| crystal | space group | system | functional | result |
|---|---|---|---|---|
| Ir4PtAl5 | P4/mmm | (110) surface, 4.1 Å film | DFT-PBEsol | surface energy 2.36 J/m2 |
| orthorhombic InGa2Sb3 | Cmc2_1 | (110) surface, slab thickness = 4.3 Å | MACE-MPA-0 (machine-learned potential) | surface energy 0.35 J/m2 |
| monoclinic HfCrS2Te2 | P2/m | two-dimensional crystal, 1-layer | DFT (LDA) | net magnetic moment 0.41 μB/atom |
| Sr3Ca4 | I4/mmm | neutral Sr vacancy (next to 6 Ca and 8 Sr), 35-atom cell, Ca-rich | r²SCAN+rVV10 | formation energy 1.07 eV |